Computed values

TaNb2Mo5 (I4/mmm), (100) surface, 11.2 Å film; GGA-PBEsol; work function Φ 4.58 eV
intermetallic Hf₂FeCu(110) surface (Fm3̄m), 8.9 Å slab; GGA-PBEsol; work function Φ 4.08 eV
niobium titanium tin sulfide NbTi₂SnS₈ (C2), nanosheet, 1 layer thick; HSE06+D3(BJ); work function Φ 5.61 eV
intermetallic CaYCu₂Ga₄(010) surface (Amm2), 10.6 Å slab; GGA-PBEsol; work function Φ 3.93 eV
ScSe5 (Cmcm), sheet, 2 layers; vdW-DF3-opt2 (remark: doubtful); work function Φ 5.70 eV
intermetallic WAl, film, in (001) orientation,, approximately 12 Å thick, {100} in cubic notation, with platinum replacing the outermost aluminum; optB88-vdW; work function Φ 5.33 eV
intermetallic Ni₈InSn₂(001) surface (Immm), 5.5 Å slab; HISS; work function Φ 4.80 eV
intermetallic AuCu₂Sn₄, film, in (0001) orientation,, roughly 9 angstroms thick, using the ordered phase's crystallographic axes, outermost tin atoms replaced by bismuth; HSE; work function Φ 4.31 eV